DFT results

Within HSE06+D3(BJ)//r2SCAN+rVV10, a 2-atom Ru cluster on the bare AlN(10-10) surface (lowest-lying isomer found, unreacted with the support) (remark: the same calculation in r2SCAN+rVV10 missed its lab check) is found to have a binding energy per atom relative to isolated adatoms (positive = bound) of 0.77 eV, a reaction energy for cluster(N) → cluster(N−1) + isolated adatom, all adsorbed of 1.54 eV and an average binding energy per atom of the supported cluster, free-atom reference (positive = bound) of 3.73 eV.

Cu_5 on single-layer WS2 (lowest-lying isomer found, unreacted with the support) was studied in rev-vdW-DF2 (remark: the same calculation in r2SCAN+rVV10 missed its lab check), where its binding energy per atom relative to isolated adatoms (positive = bound) equals 1.01 eV, its reaction energy for cluster(N) → cluster(N−1) + isolated adatom, all adsorbed equals 1.48 eV, its formation energy per atom with respect to bulk metal equals 1.46 eV, its average binding energy per atom of the supported cluster, free-atom reference (positive = bound) equals 2.13 eV and its fragmentation energy into adsorbed clusters of 3 and 2 atoms equals 1.81 eV.

Within rev-vdW-DF2, 6-atom Ru cluster on CH3-covered Si(111) with full coverage of one CH3 on each top-layer Si atom (lowest-lying isomer found, unreacted with the support) (remark: the same calculation in r2SCAN+rVV10 missed its lab check; may include a change of the surface itself; an atom lies within the surface; includes the cost of raising sunken adatoms to the surface) is found to have a binding energy per atom relative to isolated adatoms (positive = bound) of -1.09 eV and a reaction energy for cluster(N) → cluster(N−1) + isolated adatom, all adsorbed of 0.02 eV.

Within PBEsol, 3-atom Ta nucleus on a Ru(0001) substrate (lowest-lying isomer found, unreacted with the support) (remark: the same calculation in r2SCAN+rVV10 missed its lab check) is found to have a binding energy per atom relative to isolated adatoms (positive = bound) of -0.08 eV, a reaction energy for cluster(N) → cluster(N−1) + isolated adatom, all adsorbed of -0.05 eV, a formation energy per atom with respect to bulk metal of 0.39 eV and an average binding energy per atom of the supported cluster, free-atom reference (positive = bound) of 8.55 eV.

3-atom Ti nucleus on a Cu(111) substrate (lowest-lying isomer found, unreacted with the support) was studied in r2SCAN+rVV10 (remark: this method missed its lab check), where its binding energy per atom relative to isolated adatoms (positive = bound) equals 0.44 eV, its reaction energy for cluster(N) → cluster(N−1) + isolated adatom, all adsorbed equals 1.04 eV, its formation energy per atom with respect to bulk metal equals 1.04 eV and its average binding energy per atom of the supported cluster, free-atom reference (positive = bound) equals 3.84 eV.

a 4-atom Pd cluster on hydroxylated α-Al2O3(0001), with 15.3 bridging OH per nm² (lowest form found, unreacted with the surface) was studied in rev-vdW-DF2 (remark: the same calculation in r2SCAN+rVV10 missed its lab check; a much lower form may have been missed), where its binding energy per atom relative to isolated adatoms (positive = bound) equals 0.94 eV, its reaction energy for cluster(N) → cluster(N−1) + isolated adatom, all adsorbed equals 1.98 eV, its formation energy per atom with respect to bulk metal equals 1.87 eV, its average binding energy per atom of the supported cluster, free-atom reference (positive = bound) equals 2.16 eV and its fragmentation energy into adsorbed clusters of 2 and 2 atoms equals 3.44 eV.

a 4-atom Ru cluster on bare θ-TaN(0001), ending in Ta (lowest form found, unreacted with the surface) was studied in r2SCAN+rVV10 (remark: this method missed its lab check; a larger cell may hold a lower, longer shape; the program warned about an electronic state; the slab's magnetism may be an artefact), where its binding energy per atom relative to isolated adatoms (positive = bound) equals -0.28 eV, its reaction energy for cluster(N) → cluster(N−1) + isolated adatom, all adsorbed equals -0.43 eV, its formation energy per atom with respect to bulk metal equals -0.03 eV, its average binding energy per atom of the supported cluster, free-atom reference (positive = bound) equals 6.70 eV and its fragmentation energy into adsorbed clusters of 2 and 2 atoms equals -0.39 eV.

Within RPBE, Sn 2-atom cluster supported on TiN(111) with a complete NH layer occupying the next layer of N sites (lowest-lying isomer found, unreacted with the support) (remark: the same calculation in r2SCAN+rVV10 missed its lab check; an idealized termination) is found to have a binding energy per atom relative to isolated adatoms (positive = bound) of -0.26 eV, a reaction energy for cluster(N) → cluster(N−1) + isolated adatom, all adsorbed of -0.52 eV and an average binding energy per atom of the supported cluster, free-atom reference (positive = bound) of 1.45 eV.

a 3-atom Mo cluster on bare rutile TiO2(110) (lowest form found, unreacted with the surface) was studied in r2SCAN+rVV10 (remark: this method missed its lab check; depends on the slab's thickness), where its binding energy per atom relative to isolated adatoms (positive = bound) equals 0.99 eV, its reaction energy for cluster(N) → cluster(N−1) + isolated adatom, all adsorbed equals 1.48 eV, its formation energy per atom with respect to bulk metal equals 2.57 eV and its average binding energy per atom of the supported cluster, free-atom reference (positive = bound) equals 3.42 eV.

a 3-atom Ti cluster on the bare ZrN(100) surface (lowest-lying isomer found, unreacted with the support) was studied in PBEsol (remark: the same calculation in r2SCAN+rVV10 missed its lab check), where its binding energy per atom relative to isolated adatoms (positive = bound) equals 0.78 eV, its reaction energy for cluster(N) → cluster(N−1) + isolated adatom, all adsorbed equals 1.07 eV, its formation energy per atom with respect to bulk metal equals 1.19 eV and its average binding energy per atom of the supported cluster, free-atom reference (positive = bound) equals 4.63 eV.

a 3-atom W cluster on α-cristobalite SiO2(101) with 4.9 Si-CH3 per nm² (lowest form found, unreacted with the surface) was studied in rev-vdW-DF2 (remark: the same calculation in r2SCAN+rVV10 missed its lab check; rests on an intact structure that is metastable against reacting with the surface), where its binding energy per atom relative to isolated adatoms (positive = bound) equals 3.56 eV, its reaction energy for cluster(N) → cluster(N−1) + isolated adatom, all adsorbed equals 5.45 eV, its formation energy per atom with respect to bulk metal equals 4.88 eV and its average binding energy per atom of the supported cluster, free-atom reference (positive = bound) equals 3.86 eV.

Within r2SCAN+rVV10, Rh_4 supported on β-Si3N4 (10-10) with 4.5 NH2 per nm² and 4.5 NH per nm² (lowest-lying isomer found, unreacted with the support) (remark: this method missed its lab check; an atom lies within the surface; may include a change of the surface itself) is found to have a binding energy per atom relative to isolated adatoms (positive = bound) of 1.27 eV.